{"compound": "hexagonal Ca3BiBO3", "space_group": "P6_3/mmc", "method": "DFT-r2SCAN", "volume per atom [Å^3/atom]": 18.6}
{"compound": "TiMnAl", "space_group": "Imma", "method": "r2SCAN, from the Fermi surface", "directionally averaged Drude plasma energy [eV]": 3.80}
{"compound": "trigonal Ca3Au4(BF4)2F24", "space_group": "P3", "method": "DFT-HSE06", "computed minimum direct band gap [eV]": 4.23}
{"compound": "NaTiW5Si12N24", "space_group": "Pm", "method": "r2SCAN+rVV10", "G [GPa]": 57, "E [GPa]": 145}
{"compound": "orthorhombic Pb3CdRu4O14", "space_group": "Pmna", "system": "(101) surface plane", "method": "DFT-r2SCAN", "surface energy σ [J m⁻²]": 0.98}
{"compound": "YAg2Ga", "space_group": "Pmma", "system": "(001) surface", "method": "DFT-r2SCAN", "surface energy σ [J m⁻²]": 0.62}
{"compound": "cubic MgSe", "space_group": "Pa-3", "method": "DFT-r2SCAN", "formation energy per atom [eV atom⁻¹]": -1.36, "observed": "MgSe (rocksalt, Fm-3m): formation enthalpy -272.3 kJ/mol, or -1.411 eV/atom (298 K)"}
{"compound": "hexagonal ReOs3Ir3", "space_group": "P6_3/m", "method": "the RPA on formation and cohesion (on r2SCAN's orbitals)", "RPA formation energy [eV atom⁻¹]": -0.10, "cohesive energy in the random-phase approximation [eV atom⁻¹]": 8.05}